Crystal & Space group & Case & Functional & Remark & Result \\
\hline
NbGe & - & (001) film, approximately 10 Å thick, with Ta on the outermost Nb sites & DFT-PBEsol & - & mean distance to the nearest neighbour 2.628 Å; height between the outermost atoms 8.581 Å; distance from a replaced site to the nearest atom of the rest of the film 2.600 Å \\
Mn2GeSe4 & I-42m & (101) surface, 5.1 Å film & DFT (r2SCAN) & not the ground state & mean distance to the nearest neighbour 2.408 Å; distance between the film's outermost nuclei 3.547 Å; shortest distance between two atoms 2.375 Å \\